Simulation summary

Calculations on KSb2 in No. 227 with MACE-MPA-0 (machine-learned potential) yield a B_0 of 35 GPa.
Calculations on ordered Hf0.5Zr0.5I4 in No. 3 with PBE+D3(BJ) yield a B_0 of 11 GPa.